Q: What does DFT (PBEsol) give for a 5-atom Co cluster on θ-TaN(0001), with a full layer of NH in the places of the next N (lowest heaped or upright form) (remark: an idealized termination)?
A: The minimum Co–Co distance within the cluster is 2.04 Å, the nearest-neighbor distance to a surface N atom is 1.89 Å, the Bader charge transfer from the cluster to the support (positive when the cluster loses electrons) is 0.82 e, the cluster-projected net spin moment, Hirshfeld scheme is 5.3 μ_B and the adhesion energy of the cluster to the support, without cluster relaxation energy (positive = attractive) is 6.25 eV.

Task: estimate the r2SCAN+rVV10 result for a 6-atom Co cluster on bare GaN(10-10) (lowest flat-lying form) (remark: the flat form isn't level).
Answer: minimum Co–Co distance within the cluster 2.16 Å, nearest-neighbor distance to a surface N atom 1.89 Å, Bader charge transfer from the cluster to the support (positive when the cluster loses electrons) 0.85 e, cluster-projected net spin moment, Hirshfeld scheme 12.2 μ_B and adhesion energy of the cluster to the support, without cluster relaxation energy (positive = attractive) 9.44 eV

Task: estimate the r2SCAN+rVV10 result for 2-atom cobalt cluster on the (0001) surface of ruthenium (lowest-energy flat-lying configuration).
Answer: minimum Co–Co distance within the cluster 2.56 Å, nearest-neighbor distance to a surface Ru atom 2.42 Å, Bader charge transfer from the cluster to the support (positive when the cluster loses electrons) 0.35 e, cluster-projected net spin moment, Hirshfeld scheme 4.4 μ_B and adhesion energy of the cluster to the support, without cluster relaxation energy (positive = attractive) 6.57 eV

Task: estimate the r2SCAN+rVV10 result for 4-atom Co cluster on the TiN(111) surface terminated with a monolayer of NH substituting for the next N layer (lowest in energy among the heaped or upright isomers) (remark: an idealized termination).
Answer: minimum Co–Co distance within the cluster 2.45 Å, nearest-neighbor distance to a surface N atom 1.89 Å, Bader charge transfer from the cluster to the support (positive when the cluster loses electrons) 1.04 e, cluster-projected net spin moment, Hirshfeld scheme 2.9 μ_B and adhesion energy of the cluster to the support, without cluster relaxation energy (positive = attractive) 5.40 eV

Task: estimate the r2SCAN+rVV10 result for 3-atom cobalt cluster on the (111) surface of silver (lowest-energy flat-lying configuration).
Answer: minimum Co–Co distance within the cluster 2.36 Å, nearest-neighbor distance to a surface Ag atom 2.58 Å, Bader charge transfer from the cluster to the support (positive when the cluster loses electrons) 0.41 e, cluster-projected net spin moment, Hirshfeld scheme 6.3 μ_B and adhesion energy of the cluster to the support, without cluster relaxation energy (positive = attractive) 4.85 eV

Task: estimate the r2SCAN+rVV10 result for a cluster of 2 Co atoms on graphene (lowest in energy among the heaped or upright isomers).
Answer: minimum Co–Co distance within the cluster 2.14 Å, nearest-neighbor distance to a surface C atom 2.18 Å, Bader charge transfer from the cluster to the support (positive when the cluster loses electrons) 0.34 e, cluster-projected net spin moment, Hirshfeld scheme 4.1 μ_B and adhesion energy of the cluster to the support, without cluster relaxation energy (positive = attractive) 1.47 eV

Q: What does r2SCAN+rVV10 give for a cluster of 6 Co atoms on the bare ZrN(100) surface (lowest in energy among the heaped or upright isomers)?
A: The minimum Co–Co distance within the cluster is 2.24 Å, the nearest-neighbor distance to a surface N atom is 1.91 Å, the Bader charge transfer from the cluster to the support (positive when the cluster loses electrons) is -1.02 e, the cluster-projected net spin moment, Hirshfeld scheme is 10.8 μ_B and the adhesion energy of the cluster to the support, without cluster relaxation energy (positive = attractive) is 10.09 eV.

Q: What does r2SCAN+rVV10 give for a 2-atom cobalt cluster adsorbed on the hydrogen-passivated Si₀.₅Ge₀.₅(100)-(2×1) surface (one H on every dimer atom) (putative ground state, reactive adsorption included) (remark: it reacts with the surface, and a lower structure may well be missing)?
A: The minimum Co–Co distance within the cluster is 2.50 Å, the nearest-neighbor distance to a surface H atom is 1.58 Å, the Bader charge transfer from the cluster to the support (positive when the cluster loses electrons) is -0.73 e, the cluster-projected net spin moment, Hirshfeld scheme is 1.5 μ_B and the adhesion energy of the cluster to the support, without cluster relaxation energy (positive = attractive) is 4.93 eV.

Q: What does r2SCAN+rVV10 give for a 4-atom Co cluster on monolayer MoSe2 (lowest heaped or upright form)?
A: The minimum Co–Co distance within the cluster is 2.28 Å, the nearest-neighbor distance to a surface Se atom is 2.24 Å, the Bader charge transfer from the cluster to the support (positive when the cluster loses electrons) is 0.85 e, the cluster-projected net spin moment, Hirshfeld scheme is 6.6 μ_B and the adhesion energy of the cluster to the support, without cluster relaxation energy (positive = attractive) is 3.72 eV.

Q: What does DFT (PBEsol) give for a cluster of 5 Co atoms on the bare RuO₂(110) surface (lowest-energy flat-lying configuration) (remark: the slab's magnetism may be an artefact)?
A: The minimum Co–Co distance within the cluster is 2.27 Å, the nearest-neighbor distance to a surface O atom is 1.84 Å, the Bader charge transfer from the cluster to the support (positive when the cluster loses electrons) is 2.34 e, the cluster-projected net spin moment, Hirshfeld scheme is 9.9 μ_B and the adhesion energy of the cluster to the support, without cluster relaxation energy (positive = attractive) is 11.01 eV.

Q: What does r2SCAN+rVV10 give for a cluster of 3 Co atoms on the bare NiAl(110) surface (lowest-energy flat-lying configuration)?
A: The minimum Co–Co distance within the cluster is 2.39 Å, the nearest-neighbor distance to a surface Ni atom is 2.31 Å, the Bader charge transfer from the cluster to the support (positive when the cluster loses electrons) is -0.98 e, the cluster-projected net spin moment, Hirshfeld scheme is 6.0 μ_B and the adhesion energy of the cluster to the support, without cluster relaxation energy (positive = attractive) is 7.63 eV.

Q: What does DFT (PBEsol) give for a cluster of 2 Co atoms on the clean β-Mo₂N(001) surface (lowest-energy flat-lying configuration) (remark: its magnetic state differs between methods)?
A: The minimum Co–Co distance within the cluster is 2.28 Å, the nearest-neighbor distance to a surface N atom is 1.76 Å, the Bader charge transfer from the cluster to the support (positive when the cluster loses electrons) is -0.42 e, the cluster-projected net spin moment, Hirshfeld scheme is 1.4 μ_B and the adhesion energy of the cluster to the support, without cluster relaxation energy (positive = attractive) is 6.90 eV.

Q: What does r2SCAN+rVV10 give for a 1T-PtSe₂-monolayer-supported Co2 cluster (lowest-energy flat-lying configuration)?
A: The minimum Co–Co distance within the cluster is 2.38 Å, the nearest-neighbor distance to a surface Se atom is 2.36 Å, the Bader charge transfer from the cluster to the support (positive when the cluster loses electrons) is 0.82 e, the cluster-projected net spin moment, Hirshfeld scheme is 3.8 μ_B and the adhesion energy of the cluster to the support, without cluster relaxation energy (positive = attractive) is 2.99 eV.

Q: What does r2SCAN+rVV10 give for 6-atom cobalt cluster on the (110) surface of molybdenum (lowest in energy among the heaped or upright isomers)?
A: The minimum Co–Co distance within the cluster is 2.29 Å, the nearest-neighbor distance to a surface Mo atom is 2.40 Å, the Bader charge transfer from the cluster to the support (positive when the cluster loses electrons) is -0.96 e, the cluster-projected net spin moment, Hirshfeld scheme is 11.2 μ_B and the adhesion energy of the cluster to the support, without cluster relaxation energy (positive = attractive) is 14.45 eV.

Q: What does r2SCAN+rVV10 give for Co_3 on one layer of hexagonal BN (h-BN) (lowest-energy flat-lying configuration)?
A: The minimum Co–Co distance within the cluster is 2.22 Å, the nearest-neighbor distance to a surface N atom is 2.04 Å, the Bader charge transfer from the cluster to the support (positive when the cluster loses electrons) is 0.45 e, the cluster-projected net spin moment, Hirshfeld scheme is 5.4 μ_B and the adhesion energy of the cluster to the support, without cluster relaxation energy (positive = attractive) is 0.89 eV.

Task: estimate the r2SCAN+rVV10 result for Co_4 cluster on monolayer WSe₂ (lowest-energy flat-lying configuration) (remark: the flat form isn't level).
Answer: minimum Co–Co distance within the cluster 2.22 Å, nearest-neighbor distance to a surface Se atom 2.25 Å, Bader charge transfer from the cluster to the support (positive when the cluster loses electrons) 0.63 e, cluster-projected net spin moment, Hirshfeld scheme 8.0 μ_B and adhesion energy of the cluster to the support, without cluster relaxation energy (positive = attractive) 2.58 eV

Q: What does r2SCAN+rVV10 give for 4-atom Co cluster on α-SiO₂(101) (cristobalite) with a surface F density of 4.9 nm⁻² (lowest-energy flat-lying configuration) (remark: the flat form isn't level)?
A: The minimum Co–Co distance within the cluster is 2.23 Å, the nearest-neighbor distance to a surface O atom is 1.96 Å, the Bader charge transfer from the cluster to the support (positive when the cluster loses electrons) is 0.79 e, the cluster-projected net spin moment, Hirshfeld scheme is 8.0 μ_B and the adhesion energy of the cluster to the support, without cluster relaxation energy (positive = attractive) is 1.12 eV.

Q: What does r2SCAN+rVV10 give for a 6-atom Co cluster on bare monoclinic HfO2(-111) (lowest flat-lying form) (remark: the flat form isn't level)?
A: The minimum Co–Co distance within the cluster is 2.22 Å, the nearest-neighbor distance to a surface O atom is 1.90 Å, the Bader charge transfer from the cluster to the support (positive when the cluster loses electrons) is 0.58 e, the cluster-projected net spin moment, Hirshfeld scheme is 12.0 μ_B and the adhesion energy of the cluster to the support, without cluster relaxation energy (positive = attractive) is 7.54 eV.

Task: estimate the r2SCAN+rVV10 result for a supported Co_6 cluster on bare WC(0001), W-terminated (lowest-energy flat-lying configuration).
Answer: minimum Co–Co distance within the cluster 2.54 Å, nearest-neighbor distance to a surface W atom 2.42 Å, Bader charge transfer from the cluster to the support (positive when the cluster loses electrons) -1.30 e, cluster-projected net spin moment, Hirshfeld scheme 10.2 μ_B and adhesion energy of the cluster to the support, without cluster relaxation energy (positive = attractive) 16.57 eV

Task: estimate the r2SCAN+rVV10 result for Co3/H-Si(111), with one H on every top Si atom (putative ground state, reactive adsorption included) (remark: it reacts with the surface, and a lower structure may well be missing).
Answer: minimum Co–Co distance within the cluster 2.54 Å, nearest-neighbor distance to a surface H atom 1.54 Å, cluster-projected net spin moment, Hirshfeld scheme 2.1 μ_B and adhesion energy of the cluster to the support, without cluster relaxation energy (positive = attractive) 7.46 eV

Q: What does r2SCAN+rVV10 give for a cluster of 5 Co atoms on the bare TaC(100) surface (lowest-energy flat-lying configuration)?
A: The minimum Co–Co distance within the cluster is 2.34 Å, the nearest-neighbor distance to a surface C atom is 1.84 Å, the Bader charge transfer from the cluster to the support (positive when the cluster loses electrons) is 0.10 e, the cluster-projected net spin moment, Hirshfeld scheme is 9.3 μ_B and the adhesion energy of the cluster to the support, without cluster relaxation energy (positive = attractive) is 11.36 eV.

Q: What does r2SCAN+rVV10 give for a 3-atom Co cluster on Cu(111) (lowest heaped or upright form)?
A: The minimum Co–Co distance within the cluster is 2.28 Å, the nearest-neighbor distance to a surface Cu atom is 2.40 Å, the Bader charge transfer from the cluster to the support (positive when the cluster loses electrons) is 0.39 e, the cluster-projected net spin moment, Hirshfeld scheme is 6.8 μ_B and the adhesion energy of the cluster to the support, without cluster relaxation energy (positive = attractive) is 4.92 eV.

Task: estimate the DFT (PBEsol) result for 2-atom cobalt cluster on the (111) surface of rhodium (lowest-energy flat-lying configuration).
Answer: minimum Co–Co distance within the cluster 2.25 Å, nearest-neighbor distance to a surface Rh atom 2.32 Å, Bader charge transfer from the cluster to the support (positive when the cluster loses electrons) 0.48 e, cluster-projected net spin moment, Hirshfeld scheme 4.0 μ_B and adhesion energy of the cluster to the support, without cluster relaxation energy (positive = attractive) 6.56 eV